C at the asymmetric 31° grain boundary (-5 -3 4)/(-3 2 1) in θ-CuAl2, most stable arrangement found, 3.63 solute atoms per nm²; r2SCAN (remark: not checked against measurements; the solute changed the boundary's structure; a lower structure may exist); mean segregation energy E_seg per solute atom referenced to the lowest-energy site in bulk CuAl2 (negative = favorable) -0.66 eV